DFT results

## DyIr2Si2 in No. 139
r²SCAN results
colour parameter L*: 74
CIELAB a*: 4
b* value: 3
CIE 1976 a,b chroma: 6

## Cu$_{2}$Ti$_{3}$W(PO$_{4}$)$_{6}$ in P1, #1
r2SCAN+U results
opposite-spin valence band edge below the VBM: 0.03 eV
energy separation between the spin-up and spin-down conduction band minima: 0.03 eV